Computed values

Task: estimate the r2SCAN result for orthorhombic Mo8NbTa [#65] (+1% biaxial strain in the (001) plane).
Answer: longest distance from Nb to its first shell of neighbours 2.817 Å and strain normal to the (001) plane -0.992 %

Q: What does HSE06 give for monoclinic scandium niobate [#12] (+2.4% biaxial strain in the (001) plane)?
A: The longest distance from Nb to its first shell of neighbours is 2.268 Å and the strain normal to the (001) plane is -1.376 %.

Task: estimate the r2SCAN result for orthorhombic NbTa2Si [#40] (-1% biaxial strain in the (010) plane).
Answer: longest distance from Nb to its first shell of neighbours 3.131 Å and strain normal to the (010) plane 0.963 %

Q: What does r2SCAN give for monoclinic NbYSe4 [#15] (-2% biaxial strain in the (010) plane)?
A: The longest distance from Nb to its first shell of neighbours is 2.712 Å and the strain normal to the (010) plane is 1.859 %.

Q: What does r2SCAN give for Nb3B4 [Immm] (-0.8% biaxial strain in the (100) plane)?
A: The longest distance from Nb to its first shell of neighbours is 2.549 Å and the strain normal to the (100) plane is 0.401 %.

Q: What does r2SCAN give for monoclinic NbLaBa2O6 [#12] (-1% uniaxial strain along [010])?
A: The longest distance from Nb to its first shell of neighbours is 2.008 Å and the mean transverse strain is 0.291 %.

Q: What does r2SCAN+D3(BJ) give for monoclinic NbOClBr2 [#5] (-0.8% uniaxial strain along [100])?
A: The longest distance from Nb to its first shell of neighbours is 1.778 Å and the mean transverse strain is 0.065 %.

Task: estimate the r2SCAN result for monoclinic NbTaMg4N6 [#8] (at 2.5 GPa).
Answer: longest distance from Nb to its first shell of neighbours 2.164 Å and change in volume -8.482 %

Q: What does r2SCAN+rVV10 give for orthorhombic Mo2ReNbSe8 [#25] (+1.5% biaxial strain in the (010) plane)?
A: The longest distance from Nb to its first shell of neighbours is 2.581 Å and the strain normal to the (010) plane is -0.343 %.

Q: What does r2SCAN give for monoclinic niobium pentoxide [#12] (+1% uniaxial strain along [001])?
A: The longest distance from Nb to its first shell of neighbours is 2.137 Å.

Q: What does r2SCAN give for monoclinic MoW4Nb [#12] (+3% uniaxial strain along [010])?
A: The longest distance from Nb to its first shell of neighbours is 2.817 Å and the mean transverse strain is -0.858 %.

Task: estimate the r2SCAN result for orthorhombic Pd3Nb2 [#71] (+3% uniaxial strain along [010]).
Answer: longest distance from Nb to its first shell of neighbours 2.961 Å and mean transverse strain -1.138 %

Task: estimate the r2SCAN result for Ba2Ga2TaNbO10 [P-1] (+1.2% biaxial strain in the (001) plane).
Answer: longest distance from Nb to its first shell of neighbours 2.016 Å and strain normal to the (001) plane -0.714 %

Q: What does r2SCAN give for monoclinic Nb2Cu4TlKS8 [#6] (+1% biaxial strain in the (100) plane)?
A: The longest distance from Nb to its first shell of neighbours is 2.333 Å and the strain normal to the (100) plane is -0.340 %.

Q: What does r2SCAN give for orthorhombic GaNb [#63] (-1.5% biaxial strain in the (010) plane)?
A: The longest distance from Nb to its first shell of neighbours is 3.132 Å and the strain normal to the (010) plane is 1.107 %.

Q: What does r2SCAN give for orthorhombic WNb [#65] (at 7.5 GPa)?
A: The longest distance from Nb to its first shell of neighbours is 2.768 Å and the change in volume is -2.864 %.